HSE06 on r2SCAN geometries run on amorphous phase of In-Ga-Zn-O with 1:1:4 cation stoichiometry, Zn atom (neighbours O at 1.92, 1.93, 1.97 and 1.99 Å; nearest metal Zn at 2.90 Å; 2.46 Å from the defect) at interstitial H (charge +1; as a hydroxyl; nearest metals Zn at 2.4 Å, Zn at 2.5 Å, Zn at 2.5 Å, Zn at 2.7 Å and In at 3.2 Å) (remark: such values missed their lab check; a learned potential made the glass) finished: quadrupole coupling C_Q of ⁶⁷Zn = 15.3 MHz, field-gradient asymmetry η = 0.83
r²SCAN run on an O vacancy near the interface of SiO2 on Ge(001), 0.4 Å into the Ge from interface 2, at a site bonded to 2 Ge, Fermi level at the VBM of Ge, against O2 molecules (remark: one site in one model; not checked against measurements) finished: formation energy (charge 0) = 2.86 eV, formation energy (charge -1) = 4.33 eV, formation energy (charge -2) = 4.55 eV
r2SCAN+rVV10 run on amorphous SiOₓ with x = 1.75 (modelled as Si40O70), reaction Si-Si + H2 → Si-H + H-Si of one molecule with one Si-Si bond, at one 2.37 Å bond picked for a low transition state and for a low product, with the attacked Si bonded to 3 O and 1 Si, and the leaving Si to 3 O and 1 Si at angles of 107°, 110° and 112° to the bond (remark: barely checked against measurements; the glass is a bond-switching model; other bonds change too; probably about 0.2 eV too low, to judge by coupled cluster on molecules) finished: transition-state energy (relative to the free gas and the empty glass) = 2.31 eV, activation barrier (from the molecule's lowest state beside the bond) = 2.43 eV
RPBE run on niobium nitride (Fm-3m), in tension along [211], other stresses relaxed (remark: in r2SCAN the structure is unstable, or nearly so, even before it's strained) finished: true tensile stress (at 15% tensile strain) = 23.9 GPa, true tensile stress (at 17.5% tensile strain) = 28.0 GPa, true tensile stress (at 20% tensile strain) = 31.3 GPa, true tensile stress (at 22.5% tensile strain) = 33.1 GPa, true tensile stress (at 25% tensile strain) = 32.6 GPa, true tensile stress (at 27.5% tensile strain) = 28.5 GPa
rev-vdW-DF2 run on the reaction Si3H8* → SiH3SiH2* + SiH3* on Ru/Si-terminated CsCl-type RuSi(110) precovered with 3.1 PF3 per nm², 0.97 nm² cell (remark: the saddle has no imaginary mode on a rigid slab; the barrier may be too low, as DFT didn't follow the whole path) finished: Si-Si distance in the transition state (breaking bond) = 3.62 Å, net Bader charge on the adsorbate in the transition state = 0.28 e, zero-point correction to the forward barrier = -0.01 eV
ωB97X-D3(BJ) run on gas-phase abstraction channel Cu(dmap)2 + CH3 → Cu(CH3N(CH3)CHCH(CH3)O)(dmap) + CH4, dmap: 1-dimethylamino-2-propoxide finished: reaction entropy at 298 K and 1 bar = 4.4 J/(mol K), zero-point contribution to the reaction enthalpy = 4.3 kJ/mol
harmonic transition-state theory on optB88-vdW//rev-vdW-DF2 run on reaction Si2Cl6* → 2 SiCl3* on Ni/Si-terminated NiSi(111) precovered with 0.6 iPr-dad per nm², 1.54 nm² cell, iPr-dad: 1,4-diisopropyl-1,4-diazabutadiene (remark: the same calculation in rev-vdW-DF2 missed its lab check on clean surfaces' barriers; only an estimate, as no saddle converged; may be too fast, as any rise to the separated fragments isn't counted) finished: log10 of the forward rate constant in s⁻¹ (200 °C) = 7.6, log10 of the forward rate constant in s⁻¹ (300 °C) = 8.4, log10 of the forward rate constant in s⁻¹ (400 °C) = 8.9, log10 of the reaction probability per collision from the gas (300 °C, if the layer doesn't block it) = -1.4
r²SCAN run on amorphous Ga-Zn oxide (Ga:Zn = 1:1), O atom (bonded to 2 Ga and 1 Zn; 2.90 Å from the defect) at interstitial H (charge -1; as H on metal; nearest metals Ga at 1.6 Å, Ga at 2.5 Å, Zn at 2.7 Å, Ga at 2.8 Å and Zn at 3.0 Å) (remark: such values missed their lab check; a learned potential made the glass; usually not the lowest form at this charge; includes a lasting rearrangement of the glass) finished: quadrupole coupling C_Q of ¹⁷O = 5.11 MHz, field-gradient asymmetry η = 0.55
transition-state theory on r2SCAN+rVV10 run on clean GaSb(110) surface, etch step *Ga + *SbH2 + HF(g) → *Ga-F + SbH3(g) (HF turning SbH2 into SbH3; once the site has reacted with 2 HF), 1.58 nm² cell (remark: not checked against measurements; a higher saddle may lie on the way; the products lie above the transition state; the reference surface relaxed to a lower form) finished: log10 of the rate of crossing the barrier in s⁻¹ (from the gas at 1 Torr, per free site, 25 °C) = -1.5, log10 of the rate of crossing the barrier in s⁻¹ (from the gas at 1 Torr, per free site, 250 °C) = 0.1, log10 of the rate of crossing the barrier in s⁻¹ (from the gas at 1 Torr, per free site, 600 °C) = 1.0, log10 of the rate constant of crossing the barrier in s⁻¹ (from the adsorbed state, 25 °C) = 0.2, log10 of the rate constant of crossing the barrier in s⁻¹ (from the adsorbed state, 250 °C) = 5.2, log10 of the rate constant of crossing the barrier in s⁻¹ (from the adsorbed state, 600 °C) = 7.9
r2SCAN+rVV10 run on SnS-type SnGeSSe monolayer with Ge and S on top and Sn and Se on the bottom, relaxed from a polar start (remark: not checked against measurements) finished: effective charge of a metal atom over its polar displacement = 4.2 e
r2SCAN+rVV10 run on clean MgO(100) surface, surface Mg atom (bonded to 5 O, and to Cl of the adsorbate; 0.1 Å above the adsorbate-free surface's top heavy atom; one of 2 alike) beside the adsorbed product of the step Si2Cl6 → SiCl3* + SiCl3* (SiCl3 = trichlorosilyl), coverage 0.71 per nm² (remark: the product may have lower forms) finished: shortest bond length Mg-O = 2.09 Å, longest bond length Mg-O = 2.18 Å, bond length Mg-Cl (to the adsorbate) = 2.67 Å
r2SCAN ΔSCF on r2SCAN+rVV10 geometries run on Si(100)-(2×1) with the dangling bond of every dimer atom saturated by one H, Zr atom (in C9H17N2Zr; bonded to 2 N and 5 C, and to Si of the surface) of the adsorbed product of the step Si-H* + ZrCp(NMe2)3 → Si-Zr(C5H5)(NMe2)2* + HNMe2, coverage 0.85 per nm² (remark: its lab check passed, but had no case like this; its calibration, in a metal, may not carry over; the product may have lower forms; less sure for a transition metal in a compound) finished: core-level Zr 3d5/2 binding energy (from the vacuum level of the adsorbate-free surface, calibrated to one measured line) = 185.25 eV
ωB97M-V/C-PCM//B3LYP-D4 run on aqueous H2O attack on the Si-O bond of the Si(CH2Cl)(CH3)2-OSiH3 cluster (silylated oxide or low-k film model), 3 further explicit waters, in pure water, associative path (remark: this method missed its lab check) finished: Gibbs energy of the reactant complex relative to the separated reactants (25 °C) = 27.8 kJ/mol, Gibbs energy of the first transition state relative to the separated reactants (Si-O forms, 25 °C) = 128.8 kJ/mol, Gibbs energy of the first intermediate relative to the separated reactants (adduct, 25 °C) = 127.0 kJ/mol, Gibbs energy of the second intermediate relative to the separated reactants (adduct, 25 °C) = 141.1 kJ/mol, Gibbs energy of the third transition state relative to the separated reactants (Si-O breaks and 2 H transfers, 25 °C) = 142.0 kJ/mol, Gibbs energy of the product complex relative to the separated reactants (25 °C) = 33.4 kJ/mol
RPBE-D3//r2SCAN+rVV10 run on Ta(NMe2)5 adsorbed on bare monoclinic HfO2(001), coverage 0.95 per nm², reacted: split into TaC8H24N4 (on Hf and O) and C2H6N (on Hf), 1 Ta-N bond opened (remark: not checked against measurements; the clean slab may have lower forms; other products may be lower) finished: reactive adsorption energy from the gas (negative if exothermic) = -2.33 eV
HSE06-D3(BJ)//r2SCAN+rVV10 run on (11-20) face of 4H-SiC terminated by hydrogen, neutral O atom on C's site, 1.07 nm² cell (remark: includes a rearrangement of the surface; its k-points omit Γ, so the gap may be too wide) finished: computed gap of the thin slab with its surface states (with O in the top atomic layer) = 3.99 eV, highest occupied level of the slab (with O in the top atomic layer, relative to vacuum) = -5.62 eV, lowest unoccupied level of the slab (with O in the top atomic layer, relative to vacuum) = -1.64 eV, computed gap of the thin slab with its surface states (with O in the second atomic layer) = 3.40 eV, highest occupied level of the slab (with O in the second atomic layer, relative to vacuum) = -5.23 eV, lowest unoccupied level of the slab (with O in the second atomic layer, relative to vacuum) = -1.83 eV
r2SCAN+rVV10 run on shorted capacitor of tetragonal (P42/nmc) Hf0.5Zr0.5O2 (100) between O-ended IrO2(100) electrodes, 8 cation planes thick, ordered alloy, clamped to the polar phase's lattice, pseudocubic indices, fourfold axis in the plane along the polar phase's long axis, rutile IrO2 strained to fit the film, abrupt single-domain model, at the narrower of its two interfaces (remark: not checked against measurements; an electrode reconstructed; the film reconstructed here) finished: distance from the film's outermost cations to the electrode's first plane = 1.60 Å, buckling of the electrode's first plane = 0.66 Å, Bader charge of the nearer half of the electrode = -1.33 e/nm², mean Bader charge of the film's outermost O = -1.13 e, greatest height of the film's O beyond its outermost cations = 1.54 Å
HSE06 run on monoclinic zirconia (P2_1/c), vanadium substitutional on zirconium, charge -1, spin 1, about C1 symmetry, nucleus: Zr with 7 O at 2.08 to 2.27 Å, 3.42 Å from the atom with the most spin (remark: hardly checked against measurements for such a metal; the isotropic part is numerically unsure by about 3 MHz; the isotropic part lacks core polarization) finished: isotropic ⁹¹Zr hyperfine coupling a = -2.31 MHz
r²SCAN run on amorphous In-Ga-Zn oxide (In:Ga:Zn = 1:4:1), 20 non-hydroxyl O atoms (those within 4 Å of the defect) at an O vacancy holding two H (charge +2; as one H on metal and a hydroxyl; the missing O was bonded to 1 In, 1 Ga and 1 Zn; nearest metals Ga at 2.0 Å, In at 2.2 Å, Zn at 2.2 Å, Ga at 3.2 Å and Ga at 3.8 Å) (remark: not checked against measurements; a learned potential made the glass; without the cell's charged background, about 0.2 eV higher per unit of positive charge) finished: mean initial-state O 1s binding-energy shift (relative to the same atoms without the defect) = 0.13 eV
PBEsol on HSE06 geometries run on wurtzite aluminum nitride, hafnium–zinc defect pair (Hf_Al–Zn_Al), charge +1, spin 1/2, about Cs symmetry, nucleus: N with 3 Al at 1.90 Å and 1 Zn at 2.19 Å, with the most spin finished: isotropic ¹⁴N hyperfine coupling a = 10.1 MHz, axial ¹⁴N hyperfine coupling b (A∥ = a + 2b) = 18.8 MHz, quadrupole coupling eQVzz/h of ¹⁴N = 3.76 MHz, net spin on the atom (in its Voronoi cell) = 0.397 electrons
rev-vdW-DF2 run on N2H4 adsorbed on the (10-15) surface of Ru precovered with 1.2 chd per nm², 1.69 nm² cell, chd: 1,3-cyclohexadiene (remark: this method missed its lab check on clean surfaces; the clean surface's cell may differ in width) finished: change in adsorption energy from the clean surface (positive if weaker) = 0.43 eV
HISS + transition-state theory with r2SCAN prefactors run on interstitial O in non-crystalline Ga-Zn oxide of metal ratio Ga:Zn = 5:1, mean over sites (remark: a learned potential made the glass; not checked against measurements; a lower hop is often missed) finished: log10 of the lowest-barrier hop's rate per second (charge -2, the spare oxide ion moves on, at 100 °C) = -2.5, log10 of the lowest-barrier hop's rate per second (charge -2, the spare oxide ion moves on, at 250 °C) = 2.1, log10 of the lowest-barrier hop's rate per second (charge -2, the spare oxide ion moves on, at 400 °C) = 4.6
G0W0@ωB97X-D3(BJ)//ωB97X-D3(BJ) run on gaseous Ti(NMe2)3(O2CH), name: tris(dimethylamido)(formato)titanium (remark: not checked against measurements) finished: binding energy of occupied level 7 (counted from the highest, with levels of like energy grouped) = 12.8 eV, binding energy of occupied level 8 (counted from the highest, with levels of like energy grouped) = 13.2 eV, binding energy of occupied level 9 (counted from the highest, with levels of like energy grouped) = 13.6 eV, binding energy of occupied level 10 (counted from the highest, with levels of like energy grouped) = 13.9 eV, binding energy of occupied level 11 (counted from the highest, with levels of like energy grouped) = 14.7 eV, binding energy of occupied level 12 (counted from the highest, with levels of like energy grouped) = 15.1 eV
PBEsol run on β-Si3N4(0001) with 6.0 NH2/nm² and 6.0 NH/nm², band of the bend of NH bonded to two Si (3 modes per cell) at the reacting site before the step N-H* + HfCl4 → N-HfCl3* + HCl, 1.5 nm² cell (remark: not checked against measurements; rough, from few k-points) finished: infrared intensity (per cell, summed over both in-plane directions) = 630 km/mol
RPBE ΔSCF on r2SCAN+rVV10 geometries run on bare cubic TaN(100), distorted, O atom (bonded to C, and to Ta of the surface) of intact adsorbed CF3COOH, coverage 0.65 per nm² (remark: not checked against measurements; the thin slab distorts; the surface is metastable, as it has a lower form; the slab is probably too thin, so it may be 0.4 eV off) finished: core-level O 1s binding-energy shift (relative to O bonded to C in gaseous CF3COOH, after adding the adsorbate-free surface's work function) = -4.96 eV
r2SCAN+rVV10//rev-vdW-DF2 run on SiH3Cl(ad) → SiH2Cl(ad) + H(ad) on Co/Si-terminated CoSi(100) precovered with 8.5 × 10¹⁴ Cl atoms/cm², 1.17 nm² cell (remark: the same calculation in rev-vdW-DF2 missed its lab check on clean surfaces' barriers; the surface itself rearranges; the slab's lower magnetic state isn't used) finished: energy of the transition state relative to the gas-phase reactant = 0.43 eV
RPBE run on Sc diffusion along the Ru(0001)/Ti-terminated TiN(111) coincidence interface, matched at 16:13 surface cells, rotated by 13.9°, TiN strained by 0.3% and 0.3% (remark: the same calculation in r2SCAN missed its lab check; an idealized interface) finished: migration barrier of the pair of substitutional Sc and a vacancy on Ru sites (along [2-1-10]) = 2.43 eV, migration barrier of the pair of substitutional Sc and a vacancy on Ru sites (along [01-10]) = 2.43 eV
DD-PBE0 on HSE06 geometries run on wurtzite gallium nitride, scandium–vacancy defect pair (Sc_Ga–V_Ga), charge 0, spin 3/2, about Cs symmetry, nucleus: Ga with 4 N at 1.92 to 1.95 Å, 1.92 Å from the atom with the most spin, mean of 2 alike (remark: the isotropic part lacks core polarization) finished: isotropic ⁶⁹Ga hyperfine coupling a = -32.3 MHz, axial ⁶⁹Ga hyperfine coupling b (A∥ = a + 2b) = -0.36 MHz
RPBE//rev-vdW-DF2 run on HCOOH* → HCO* + OH* on PF3/Rh(111) (PF3 precoverage = 3.0 nm⁻²), 1.01 nm² cell (remark: not checked against measurements) finished: reaction energy (each species adsorbed separately) = 0.43 eV
r²SCAN run on amorphous oxide of In and Zn in the atomic ratio 1:3, Zn atom (bonded to 4 O; 3.37 Å from the defect) at an O vacancy holding one H (charge -1; as H on metal; the missing O was bonded to 2 In and 2 Zn; nearest metals Zn at 2.1 Å, In at 2.2 Å, In at 2.3 Å, Zn at 2.8 Å and Zn at 3.0 Å) (remark: such values missed their lab check; a learned potential made the glass; it may ionize in a larger cell; metals trap two of the electrons, and in HSE06 such forms are almost never as stable as charge +1) finished: quadrupole coupling C_Q of ⁶⁷Zn = 21.7 MHz, field-gradient asymmetry η = 0.29
ωB97M-V//ωB97X-D3(BJ) run on encounter complex for gas-phase conversion of Si(CH3)3(OCH3) and Al(CH3)3 into Si(CH3)4 and Al(CH3O)(CH3)2 by ligand exchange, singlet (remark: not checked against measurements) finished: enthalpy at 298 K relative to the separated reactants = -83.3 kJ/mol
HSE06 on r2SCAN geometries run on 3C-SiC (space group F-43m) doped with 3.0×10²¹ cm⁻³ Zn occupying 6.25% of the Si sites, periodic array of neutral dopants, at the undoped r2SCAN lattice, no spin-orbit coupling (remark: not checked against measurements; its carriers are neither clearly free nor bound; the valence band edge is ill-defined) finished: shift on doping of the lowest level into which the valence band edge splits (minority spin) = -0.407 eV, spectral weight of the lowest level into which the valence band edge splits (minority spin) = 51 %, shift on doping of the second-lowest level into which the valence band edge splits (minority spin) = 1.082 eV, spectral weight of the second-lowest level into which the valence band edge splits (minority spin) = 43 %
binary-encounter-Bethe (BEB) theory on G0W0 levels//ωB97X-D3(BJ) run on gaseous IrF6, name: iridium hexafluoride (remark: not checked against measurements) finished: total electron-impact ionization cross section at 200 eV = 10.7 Å², total electron-impact ionization cross section at 500 eV = 7.19 Å², total electron-impact ionization cross section at 1000 eV = 4.61 Å²